Calculated properties

* Hf2Ni3Si4 (P-3m1): SCAN (remark: doubtful: it includes the strain energy of another functional's geometry) formation energy per atom -0.43 eV atom⁻¹
* Y4IrSe3 (Cmmm): DFT-PBEsol density of electronic states g(E) within roughly 0.2 eV on either side of the Fermi level 0.645 states/eV per atom